At the r²SCAN+rVV10 level, WNbSe₄ (C2/m) (remark: doubtful) shows a density of states within about 0.4 eV of the Fermi level of 0.427 states/eV per atom.
At the r²SCAN+D3(BJ) level, a C substitutional on N in Ga₂NP (P3m1) (25% C) shows a density of states within about 0.4 eV of the Fermi level of 0.106 states/eV per atom.
According to DFT (PBEsol), Fe₂P (P-62m) (remark: doubtful) has a density of states within about 0.4 eV of the Fermi level of 1.011 states/eV per atom and a spin polarisation near the Fermi level of -37.44 %.
At the DFT-LDA level, CoNiP2 (Pmma) shows a density of states within about 0.4 eV of the Fermi level of 0.529 states/eV per atom and a highest zone-centre vibration of the computed cell of 407.4 cm⁻¹.